## GaAl5P4As2 [Cm]
PET-OMAD-S+D3(BJ) (machine-learned potential) results
lowest zone-center optical phonon frequency (negative if imaginary): 62.70 1/cm

## orthorhombic B$_{3}$AlN$_{4}$ [Amm2, orthorhombic]
GGA-PBEsol results
lowest zone-center optical phonon frequency (negative if imaginary): 309.1 1/cm

## orthorhombic BaLaKS$_{3}$ [Cmcm, orthorhombic]
MACE-MPA-0 (machine-learned potential) results
lowest zone-center optical phonon frequency (negative if imaginary): 40.98 1/cm

## monoclinic C$_{4}$H$_{9}$Cl$_{2}$F$_{3}$O$_{3}$PTeSb [P2$_{1}$/c, monoclinic]
r2SCAN+D3(BJ)-ATM results
lowest zone-center optical phonon frequency (negative if imaginary): 31.50 1/cm

## tetragonal IrRu$_{8}$ [I4/mmm, tetragonal]
GFN1-xTB (tight binding) results
lowest zone-center optical phonon frequency (negative if imaginary): 94.30 1/cm

## monoclinic Mn$_{7}$Ni$_{3}$ [C2/m, monoclinic]
GGA-PBEsol results
remark: not the ground state; doubtful
lowest zone-center optical phonon frequency (negative if imaginary): 144.3 1/cm

## monoclinic C₁₂H₈AgN₅O₃ [C2, No. 5], pressurized to 1 GPa
rVV10 results
lowest zone-center optical phonon frequency (negative if imaginary): 21.17 1/cm

## orthorhombic Fe$_{3}$Pd$_{3}$Pt$_{2}$ [Pmmm, orthorhombic]
EAM (force field) results
lowest zone-center optical phonon frequency (negative if imaginary): 85.82 1/cm

## trigonal CoAu$_{3}$Al$_{4}$ [P$\bar{3}$m1, trigonal]
DFT-LDA results
lowest zone-center optical phonon frequency (negative if imaginary): 68.87 1/cm

## cubic LiHfCoGe [F$\bar{4}$3m, cubic]
r²SCAN results
lowest zone-center optical phonon frequency (negative if imaginary): 186.9 1/cm

## tetragonal Fe$_{5}$Co$_{4}$Ni [P4/m, tetragonal]
MEAM (force field) results
lowest zone-center optical phonon frequency (negative if imaginary): 114.1 1/cm

## monoclinic Pt$_{2}$PdNiSi$_{4}$ [Pm, monoclinic]
MACE-MPA-0 (machine-learned potential) results
lowest zone-center optical phonon frequency (negative if imaginary): 62.67 1/cm

## GaAl6NSb6 [Cm]
MACE-MPA-0 (machine-learned potential) results
lowest zone-center optical phonon frequency (negative if imaginary): -281.1 1/cm

## TaV7 [I4/mmm]
GGA-PBEsol results
lowest zone-center optical phonon frequency (negative if imaginary): 120.1 1/cm

## rhombohedral Ge$_{3}$SnSeTe$_{3}$ [R3m, rhombohedral]
GGA-PBEsol results
lowest zone-center optical phonon frequency (negative if imaginary): 50.25 1/cm

## Co3Ni3Pd2 [Pmmm]
PET-OMat-S (machine-learned potential) results
lowest zone-center optical phonon frequency (negative if imaginary): 108.0 1/cm

## LiGeBiTe3 [P3m1]
MACE-MPA-0 (machine-learned potential) results
lowest zone-center optical phonon frequency (negative if imaginary): 46.45 1/cm

## IrCu5 [R32]
GGA-PBEsol results
lowest zone-center optical phonon frequency (negative if imaginary): 101.8 1/cm

## tetragonal AgNi$_{3}$Al$_{4}$ [P4/mmm, tetragonal]
SevenNet-0 (machine-learned potential) results
lowest zone-center optical phonon frequency (negative if imaginary): 41.23 1/cm

## Cr3Fe [Pm-3n]
DFT-LDA results
remark: doubtful
lowest zone-center optical phonon frequency (negative if imaginary): 154.1 1/cm

## B2 RuGa [Pm$\bar{3}$m, cubic], (001) in-plane biaxial strain of -0.75%
optB88-vdW results
lowest zone-center optical phonon frequency (negative if imaginary): 212.3 1/cm

## LiBa2PtO6 [P4/mmm]
SevenNet-0 (machine-learned potential) results
lowest zone-center optical phonon frequency (negative if imaginary): 68.90 1/cm

## orthorhombic Al$_{4}$B$_{3}$As$_{7}$ [Imm2, orthorhombic]
PET-OMat-S (machine-learned potential) results
lowest zone-center optical phonon frequency (negative if imaginary): 63.67 1/cm

## triclinic ZnGa$_{2}$SSe$_{3}$ [P1, triclinic]
PET-OMat-S+D3(BJ) (machine-learned potential) results
lowest zone-center optical phonon frequency (negative if imaginary): 80.99 1/cm

## tetragonal Ti$_{5}$Ir$_{4}$Al [P4/mmm, tetragonal]
PET-OMat-S (machine-learned potential) results
lowest zone-center optical phonon frequency (negative if imaginary): 54.68 1/cm

## trigonal In$_{5}$BP$_{3}$Sb$_{3}$ [P3m1, trigonal]
MACE-MPA-0 (machine-learned potential) results
lowest zone-center optical phonon frequency (negative if imaginary): -257.1 1/cm

## tetragonal ZrAu$_{4}$ [I4/m, tetragonal]
PET-OMAD-S (machine-learned potential) results
lowest zone-center optical phonon frequency (negative if imaginary): 78.85 1/cm

## cubic Gd$_{3}$FeIn [Pm$\bar{3}$m, cubic]
PET-OMat-S (machine-learned potential) results
lowest zone-center optical phonon frequency (negative if imaginary): 44.59 1/cm

## C16H12N8O2 [P-1]
PET-OMat-S+D3(BJ) (machine-learned potential) results
lowest zone-center optical phonon frequency (negative if imaginary): 53.05 1/cm

## monoclinic C$_{12}$Cl$_{8}$N$_{4}$O$_{2}$ [C2/m, monoclinic]
rVV10 results
lowest zone-center optical phonon frequency (negative if imaginary): -93.04 1/cm

## tetragonal In$_{4}$C$_{2}$SSe [I$\bar{4}$, tetragonal]
PET-OMat-S+D3(BJ) (machine-learned potential) results
lowest zone-center optical phonon frequency (negative if imaginary): 62.44 1/cm

## trigonal CoAu$_{3}$In$_{4}$ [P$\bar{3}$m1, trigonal]
PET-OMat-S (machine-learned potential) results
lowest zone-center optical phonon frequency (negative if imaginary): 44.28 1/cm